With PBE, we obtain for monoclinic ordered PdTe0.5S1.5 in P2_1 an average bond length from Te to its 4 closest atoms of 2.644 angstrom and an average bond length from S to its 4 closest atoms of 2.575 angstrom.

With LDA, we obtain for the Bi_Te defect in trigonal Ga2In2Se3Te in P3m1 (1 in every 4 substituted) (remark: doubtful) a net μ_spin per cell of 0.333 μ_B and a largest single-site spin moment (m_max) of 0.059 μ_B.

With PBE, we obtain for the Ga_Ge defect in orthorhombic NiPdGeSi in Pmn2_1 (1 in every 8 substituted) a density of states within about 0.4 eV of the Fermi energy of 0.285 states/eV per atom.

Calculations on the (100) surface of D023 Al3Hf (7.9 Å slab) with LDA yield a density of states within about 0.2 eV of the Fermi energy of 0.511 states/eV per atom.

With PBEsol, we obtain for the Sn_As defect (site 2 of 2) in rhombohedral ordered GaP0.5As0.5 in R3m (1 in every 8 substituted) (remark: doubtful: the moment doesn't fit the electron count, so bands are partly filled on this k-mesh) a net μ_spin per cell of 0.558 μ_B and a largest single-site spin moment (m_max) of 0.120 μ_B.

With WC, we obtain for tetragonal Al4SbAs2P in P-42m an atomic volume of 24 Å³/atom.

With r2SCAN+rVV10, we obtain for trigonal Pt3Zr2S3Se7 in P3m1 (remark: doubtful: it includes the strain energy of another functional's geometry) a formation enthalpy of -0.9 eV atom⁻¹.

With r2SCAN+SOC, we obtain for cubic Nb in Im-3m a density of states within about 0.2 eV of the Fermi energy of 1.449 states/eV per atom and a mean Fermi velocity ⟨vF⟩ of 5.825 10⁵ m/s.